Calculated properties

[DFT (PBEsol)] PaAs (space group Fm-3m): density = 10.85 g/cc, DOS at E_F = 1.05 per eV per atom
[r2SCAN+rVV10] Cs12Ag5CuGeTa5Te5S19 (space group P1): E_form = -1.10 eV atom⁻¹